| formula | symmetry | case | method | remark | result |
|---|---|---|---|---|---|
| cubic scandium sesquioxide | Ia-3 | vacancy on the O sublattice, charge +2, atom: O with 4 Sc at 2.00 to 2.34 Å, 2.7 Å from the defect | r2SCAN ΔSCF | such values missed their lab check | O 1s core-level shift (CLS) referenced to the ideal bulk crystal 0.72 eV; initial-state term of ΔE<sub>B</sub>(O 1s) (defective minus perfect crystal) 0.80 eV; ΔE<sub>B</sub>(O 1s) due to final-state effects (vs. the pristine host) -0.08 eV |
| a-SiC:H with 42 at.% H (modeled as Si<sub>40</sub>C<sub>44</sub>H<sub>60</sub>) | - | reaction Si-CH3 + NH3 → Si-NH2 + CH4 of one molecule with one Si-CH3 bond, at the bond with the lowest transition state found | PBE0-D3(BJ) on r2SCAN+rVV10 geometries | barely checked against measurements; the glass is a bond-switching model; probably about 0.2 eV too low, to judge by coupled cluster on molecules | activation barrier ΔE‡ referenced to the molecule's most stable precursor state at the bond 2.01 eV |
| elementary step CNH<sub>2</sub>* + * → NH<sub>2</sub>* + C* on Ru(10-15) | - | - | optB88-vdW//rev-vdW-DF2 | the same calculation in rev-vdW-DF2 missed its lab check | transition-state energy relative to the adsorbed reactant 0.96 eV |
| wurtzite GaN with 12.5% Ca and 12.5% Ti on the cation sublattice | - | stress-free, one quasi-random Ga36Ca6Ti6N48 cell | r2SCAN+rVV10 | this method missed its lab check | high-frequency dielectric constant perpendicular to the c axis 5.90; electronic dielectric constant along [0001] 6.09 |
| dissociation of adsorbed CH<sub>4</sub> into CH<sub>3</sub>* and H* on Si-terminated NiSi<sub>2</sub>(111) | - | - | rev-vdW-DF2 | - | transition-state C–H bond length for the bond being broken 1.42 Å; modulus of the imaginary harmonic frequency of the transition structure on a rigid slab 1268 1/cm; Q<sub>ads</sub>^TS (Bader, net) -0.30 e; ΔE<sub>ZPE</sub>‡ for the forward reaction -0.12 eV |
| a-HfO<sub>2</sub> (6.7 OH/nm²) | - | reaction O-H* + Ru(EtCp)(dmpd) → O-Ru(EtCp)* + Hdmpd (Ru(EtCp)(dmpd) = (2,4-dimethylpentadienyl)(ethylcyclopentadienyl)ruthenium), 1.19 nm² cell | HSE06-D3(BJ)//r2SCAN+rVV10 | r2SCAN+rVV10 missed its lab check on barriers; one patch of a glass that a learned potential made | activation barrier from the adsorbed state 1.55 eV; apparent barrier (transition state vs. separated reactants) -0.09 eV |
| gas-phase dissociative electron attachment e⁻ + Ta(allyl)Cl4 → TaCl4⁻ + allyl | - | - | B2GP-PLYP-D3(BJ)//ωB97X-D3(BJ) | not checked against measurements; a ground state's spin is unsure | minimum energy thermochemically required for the reaction at 0 K 0.33 eV |
| the reaction SiBr3CH3* → SiBr2CH3* + Br* on Si-terminated TaSi2(10-12) | - | - | rev-vdW-DF2 | not checked against measurements | energy change of the surface reaction, each species adsorbed on its own -1.11 eV |